When an O atom (bonded to 2 In, 1 Ga and 1 Zn; 3.39 Å from the defect) at an O vacancy (charge 0; the missing O was bonded to 3 In; nearest metals In at 1.9 Å, In at 1.9 Å, In at 2.0 Å, Ga at 3.5 Å and In at 3.8 Å) in amorphous In-Ga-Zn oxide (In:Ga:Zn = 3:1:1) is calculated with r2SCAN (remark: such values missed their lab check; a learned potential made the glass), the quadrupole coupling C_Q of ¹⁷O is 2.90 MHz and the field-gradient asymmetry η is 0.70.
When a surface O atom (bonded to 3 Ti; 1.9 Å below the surface's top heavy atom; one of 12 alike) of fluorinated rutile TiO$_{2}$(110) slab with 5.2 singly coordinated and 5.2 bridge-bonded F atoms per nm² of surface is calculated with r²SCAN ΔSCF on r²SCAN+rVV10 geometries (remark: its lab check passed, but had no case like this; one of several forms of this termination; the surface is metastable, as it has a lower form), the core-level O 1s binding energy (from the vacuum level, calibrated to one measured line) is 537.47 eV, the core-level O 1s binding-energy shift (relative to the substrate's own line) is 0.38 eV, the initial-state part of the O 1s shift (relative to the substrate's own line) is 0.13 eV and the final-state (screening) part of the O 1s shift (relative to the substrate's own line) is 0.25 eV.